Simulation summary

PET-OMat-S (machine-learned potential) predicts that Sr2CaBN3 (P4/mmm) has a GH of 28.44 GPa, a polycrystalline Young's modulus (Hill) of 74.96 GPa, an elastic tensor component C11 of 139.1 GPa, an elastic tensor component C12 of 29.06 GPa, an elastic tensor component C13 of 42.60 GPa and an elastic tensor component C33 of 112.2 GPa.

MACE-MPA-0 (machine-learned potential) predicts that Ni3W (P63/mmc, hexagonal) has a GH of 89.81 GPa, a polycrystalline Young's modulus (Hill) of 236.7 GPa, an elastic tensor component C11 of 335.9 GPa, an elastic tensor component C12 of 146.6 GPa, an elastic tensor component C13 of 144.3 GPa and an elastic tensor component C33 of 410.3 GPa.

GGA-PBEsol predicts that CsKMgPb (P21/m) has a GH of 6.31 GPa, a polycrystalline Young's modulus (Hill) of 16.00 GPa and a Poisson's ratio (Voigt–Reuss–Hill average) of 0.268.

PET-OMat-S (machine-learned potential) predicts that Ga4Ni2Ca3 (C2/m, monoclinic) has a GH of 24.34 GPa, a polycrystalline Young's modulus (Hill) of 63.44 GPa, a Poisson's ratio (Voigt–Reuss–Hill average) of 0.303, a longitudinal acoustic velocity (polycrystalline average) of 4.327 km/s, a S-wave velocity of the polycrystalline material of 2.300 km/s and a θD^el of 278.6 K.

GGA-PBEsol gives ordered MgAl1.5Ga0.5S2Se2 (P1, triclinic) a GH of 19.67 GPa, a polycrystalline Young's modulus (Hill) of 50.27 GPa, a max. Γ phonon freq. (computed cell) of 436.7 cm^-1, an energy of mixing ΔE_mix (reference states: MgGa2S2Se2 and MgAl2S2Se2, both in space group P1) of 1.068 meV per atom, a Poisson's ratio (Voigt–Reuss–Hill average) of 0.278 and a longitudinal acoustic velocity (polycrystalline average) of 4.426 km/s.

SevenNet-0 (machine-learned potential) gives MgCa4Te4S (Immm, orthorhombic) a GH of 20.84 GPa, a polycrystalline Young's modulus (Hill) of 53.50 GPa, a max. Γ phonon freq. (computed cell) of 257.8 cm^-1, a Poisson's ratio (Voigt–Reuss–Hill average) of 0.284, a longitudinal acoustic velocity (polycrystalline average) of 4.140 km/s and a S-wave velocity of the polycrystalline material of 2.276 km/s.

PET-OMat-S (machine-learned potential) gives GaNaK2I4 (P2/m, monoclinic) a GH of 6.63 GPa, a polycrystalline Young's modulus (Hill) of 16.95 GPa and a Poisson's ratio (Voigt–Reuss–Hill average) of 0.279.

PET-MAD-S 1.6 (machine-learned potential) gives Ra3BaF8 (Pm-3m, cubic) a GH of 22.98 GPa, a polycrystalline Young's modulus (Hill) of 60.34 GPa, a max. Γ phonon freq. (computed cell) of 269.0 cm^-1, an energy of mixing ΔE_mix (reference states: RaF2 and BaF2, both in space group Fm-3m) of -10.04 meV per atom, a Poisson's ratio (Voigt–Reuss–Hill average) of 0.313 and a longitudinal acoustic velocity (polycrystalline average) of 3.708 km/s.

PET-OMAD-S+D3(BJ) (machine-learned potential) gives W2Se3Te (P2/m) a GH of 48.19 GPa, a polycrystalline Young's modulus (Hill) of 118.1 GPa and a Poisson's ratio (Voigt–Reuss–Hill average) of 0.225.

SevenNet-0 (machine-learned potential) gives YLa2Mg (P4mm, tetragonal) a GH of 4.37 GPa, a polycrystalline Young's modulus (Hill) of 12.53 GPa, an elastic tensor component C11 of 34.76 GPa, an elastic tensor component C12 of 29.58 GPa, an elastic tensor component C13 of 29.84 GPa and an elastic tensor component C33 of 35.46 GPa.

SevenNet-0 (machine-learned potential) predicts that ordered SrNiSn0.5Si1.25Ge0.25 (Cm, monoclinic) has a GH of 18.71 GPa, a polycrystalline Young's modulus (Hill) of 51.56 GPa, a max. Γ phonon freq. (computed cell) of 320.6 cm^-1, an energy of mixing ΔE_mix (reference states: Sr2Ni2SnSi3 and Sr2Ni2SnGe3, both in space group Cm) of -5.431 meV per atom, a Poisson's ratio (Voigt–Reuss–Hill average) of 0.378 and a longitudinal acoustic velocity (polycrystalline average) of 4.239 km/s.

HSE gives AlHgCdCuS4 (I-4, tetragonal) (remark: doubtful: the differences between the cells may be largely numerical noise or rounding) a GH of 24.66 GPa, a polycrystalline Young's modulus (Hill) of 64.14 GPa, an elastic tensor component C11 of 96.92 GPa, an elastic tensor component C12 of 65.87 GPa, an elastic tensor component C13 of 42.00 GPa and an elastic tensor component C33 of 47.66 GPa.